compound	symmetry	case	theory	n-type Seebeck coefficient S (10¹⁹ cm⁻³, 600 K, CRTA) [μV/K]	electron inertial (conductivity) effective mass at 600 K for n = 10¹⁹ cm⁻³ [m_0]	N_v*K* (n-type, 10¹⁹ cm⁻³, 600 K)	doping-optimized n-type power factor at 600 K for a 10 fs scattering time [μW/(cm K²)]	maximum n-type power factor along the best axis at 600 K (τ = 10 fs) [μW/(cm K²)]	best-to-worst-axis S²σ ratio at 600 K, at the electron concentration that maximises the best-axis S²σ
BiSb3Te6	R-3m	temperature: 600, bands: hse06, doping: 19	Boltzmann transport at a constant relaxation time (r²SCAN's bands fitted to HSE06's, with spin-orbit coupling)	-67	0.21	3.6	15.0	27.3	1.4